{"compound": "Al(CH3CH(CH2)CH3)3 adsorbed on Al-terminated θ-CuAl2(001) precovered with 5.5 I per nm²", "system": "1.83 nm² cell", "method": "r2SCAN+rVV10//rev-vdW-DF2", "remark": "the same calculation in rev-vdW-DF2 missed its lab check on clean surfaces; it may split as it lands; the search may have missed a lower arrangement of the layer", "surface binding energy of the adsorbate, E_b (negative if bound) [eV]": -0.89}